1. (010) triclinic O12TiV7 surface (P1, #1), top layer 2 O, then 2 O, 2 V and Ti: r2SCAN meta-GGA work function 5.09 eV
2. (114) tetragonal La2P3Pd4 surface (I-4m2, #119), top layer Pd, then P: r2SCAN meta-GGA work function 3.78 eV